Calculated properties

a-InGaZnO₄ (cooling rate 3 K/ps), O atom (bonded to 2 Ga and 2 Zn; 3.98 Å from the defect) at interstitial H (charge -1; as a hydroxyl; nearest metals Ga at 2.3 Å, Ga at 2.5 Å, In at 2.7 Å, In at 2.9 Å and Ga at 2.9 Å) / HSE06 on r²SCAN geometries (remark: such values missed their lab check; a learned potential made the glass; it may ionize in a larger cell; metals trap two of the electrons, and in HSE06 such forms are almost never as stable as charge +1; includes a lasting rearrangement of the glass) / C_Q(¹⁷O): 3.53 MHz